r²SCAN gives Hf₀.₅Zr₀.₅O₂:(Ba,Nb) in the polar Pca2₁ phase, on 6.25% and 12.5% of cation sites respectively (mechanically free, single Hf₁₃Zr₁₃Nb₄Ba₂O₆₄ SQS, monodomain, long axis as 1, polarization as 3, sign of P taken from the fluorite reference) (remark: not checked against measurements) a stiffness tensor element c11 of 271 GPa, a stiffness tensor element c22 of 330 GPa, a stiffness tensor element c33 of 317 GPa, a stiffness tensor element c23 of 107 GPa, a stiffness tensor element c13 of 74 GPa and a stiffness tensor element c12 of 101 GPa.
r²SCAN+rVV10 gives polar orthorhombic (Pca21) HfO2 with Nd on 6.25% of the cation sites and compensating vacancies on 1.56% of the O sites ((001) film at 0% biaxial strain, one quasi-random Hf30Nd2O63 cell, single domain, axis 1 the long one and 3 along the polarization as counted from fluorite) (remark: not checked against measurements) a stiffness tensor element c11 of 375 GPa, a stiffness tensor element c22 of 384 GPa, a stiffness tensor element c33 of 381 GPa, a stiffness tensor element c23 of 127 GPa, a stiffness tensor element c13 of 114 GPa and a stiffness tensor element c12 of 146 GPa.
r²SCAN+rVV10 gives Hf₀.₅Zr₀.₅O₂:(Zn,W) in the polar Pca2₁ phase, on 3.12% and 3.12% of cation sites respectively (mechanically free, single Hf₁₅Zr₁₅ZnWO₆₄ SQS, monodomain, long axis as 1, polarization as 3, sign of P taken from the fluorite reference) (remark: not checked against measurements) a stiffness tensor element c11 of 358 GPa, a stiffness tensor element c22 of 388 GPa, a stiffness tensor element c33 of 377 GPa, a stiffness tensor element c23 of 126 GPa, a stiffness tensor element c13 of 103 GPa and a stiffness tensor element c12 of 138 GPa.
GGA-PBEsol gives HfO₂:(Si,Ce) in the polar Pca2₁ phase, on 3.12% and 3.12% of cation sites respectively (mechanically free, single Hf₃₀SiCeO₆₄ SQS, monodomain, long axis as 1, polarization as 3, sign of P taken from the fluorite reference) (remark: not checked against measurements) a stiffness tensor element c11 of 341 GPa, a stiffness tensor element c22 of 385 GPa, a stiffness tensor element c33 of 381 GPa, a stiffness tensor element c23 of 134 GPa, a stiffness tensor element c13 of 109 GPa and a stiffness tensor element c12 of 136 GPa.